At the r²SCAN+rVV10 level, the (001) surface of TiSnMoO7 (P21/c) shows a semilocal ionisation energy of 8.42 eV and a semilocal electron affinity of 6.66 eV.

At the r²SCAN+rVV10 level, the (001) surface plane of monoclinic CsMgSiTe₃ (C2/m) (remark: edges about 2.4 eV deeper on a face of like energy) shows a semilocal ionisation energy of 1.83 eV and a semilocal electron affinity of -0.37 eV.